DFT results

| formula | method | remark | harmonic free energy of adsorption at 10 Pa (200 °C) [eV] | harmonic free energy of adsorption at 10 Pa (300 °C) [eV] | harmonic free energy of adsorption at 10 Pa (400 °C) [eV] |
|---|---|---|---|---|---|
| CO adsorbed on the Mo/N-terminated (001) surface of β-Mo₂N | r²SCAN+rVV10//rev-vdW-DF2 | the same calculation in rev-vdW-DF2 missed its lab check on binding energies | -0.97 | -0.73 | -0.49 |